Computed values

Q: What does r²SCAN give for the Heusler Pd2ZrSn (111) surface (a half layer of Sn termination above Pd)?
A: The E_surf is 1.43 J m-2.

Task: estimate the r²SCAN result for the tetragonal Mg4Ag3 (001) surface [I4/mmm] (Mg termination above Ag).
Answer: E_surf 0.77 J m-2

Task: estimate the r2SCAN+rVV10 result for the orthorhombic Sr2ScGaTe5 (010) surface [Cmc21] (ScTe termination above Te).
Answer: E_surf 0.50 J m-2

Task: estimate the r²SCAN result for the rhombohedral Cs3(B12H12)Cl (10-11) surface [R-3m] (a half layer of Cs2Cl termination above H).
Answer: E_surf 0.27 J m-2

Q: What does r²SCAN give for the orthorhombic DyAsTe (102) surface [Pnma] (As termination above Te)?
A: The E_surf is 0.86 J m-2.

Task: estimate the r2SCAN+U result for the orthorhombic BaCoF5 (110) surface [P212121] (a half layer of F termination above F, F, 2 F and BaCoF2).
Answer: E_surf 0.36 J m-2

Task: estimate the r²SCAN result for the orthorhombic BaAl4O7 (100) surface [Pnma] (2 O termination above BaAl2O).
Answer: E_surf 1.41 J m-2

Q: What does r2SCAN+rVV10 give for the triclinic C22H34Co2N2O20 (100) surface [P-1] (O (out of CO) termination above a half layer of H, O, CO, a half layer of H, H, C (out of CO) and C)?
A: The E_surf is 0.34 J m-2.

Q: What does r²SCAN give for the monoclinic Ti5NbC5 (001) surface [C2/m] (a half layer of Ti termination above TiC)?
A: The E_surf is 2.69 J m-2.

Q: What does r2SCAN+rVV10 give for the (010) surface of CsSbSe2 [P21/c] (ending in half a plane of Se over Sb, Se, Cs, Cs, Se, Sb, 2 Se and Sb)?
A: The E_surf is 0.30 J m-2.

Q: What does r2SCAN+rVV10 give for the trigonal Sn3Te2Se (10-12) surface [P-3m1] (Sn3Te2Se termination above Sn3Te2Se)?
A: The E_surf is 0.33 J m-2.

Q: What does r2SCAN+rVV10 give for the monoclinic AgSn2Sb3 (010) surface [Cc] (a half layer of Sn2Sb2 termination above AgSnSb2)?
A: The E_surf is 0.65 J m-2.

Task: estimate the r²SCAN result for the trigonal Hf6CN2 (10-11) surface [P-31m] (Hf termination above N, Hf, Hf and C).
Answer: E_surf 2.38 J m-2

Task: estimate the r²SCAN result for the (011) surface of Na4MoO2N2 [P-1] (ending in Na over Na and N).
Answer: E_surf 0.51 J m-2

Q: What does r²SCAN give for the orthorhombic Ti3VC2 (011) surface [Imma] (C termination above 2 Ti)?
A: The E_surf is 3.13 J m-2.

Q: What does r²SCAN give for the orthorhombic Hf2ZrN (010) surface [Cmmm] (Hf termination above ZrN)?
A: The E_surf is 2.57 J m-2.

Q: What does r²SCAN give for the hexagonal BaSn5 (11-20) surface [P6/mmm] (BaSn5 termination above BaSn5)?
A: The E_surf is 0.36 J m-2.

Task: estimate the r2SCAN+rVV10 result for the rhombohedral PtSe (01-111) surface [R-3m] (Se (out of PtSe) termination above PtSe, PtSe, Pt (out of PtSe) and PtSe).
Answer: E_surf 0.72 J m-2

Q: What does r²SCAN give for the tetragonal CaIrSi3 (100) surface [I4mm] (CaIrSi3 termination above CaIrSi3)?
A: The E_surf is 1.15 J m-2.

Task: estimate the r²SCAN result for the tetragonal dimanganese arsenide (101) surface [P4/nmm] (Mn termination above Mn and As).
Answer: E_surf 1.19 J m-2

Task: estimate the r²SCAN result for the tetragonal MnFeAl2 (112) surface [I4/mmm] (MnFeAl2 termination above MnFeAl2).
Answer: E_surf 1.64 J m-2

Q: What does r²SCAN give for the fcc iron (100) surface [Fm-3m] (Fe termination above Fe)?
A: The E_surf is 2.35 J m-2.
When Fe (γ, Fm-3m) is measured, the mean surface energy is 2.1 J/m² (polycrystal).

Q: What does r2SCAN+rVV10 give for the tetragonal Cu2MgGeTe4 (001) surface [I-42m] (a half layer of Cu termination above 2 Te)?
A: The E_surf is 0.45 J m-2.

Q: What does r²SCAN give for the half-Heusler TiFeSb (110) surface (TiFeSb termination above TiFeSb)?
A: The E_surf is 1.52 J m-2.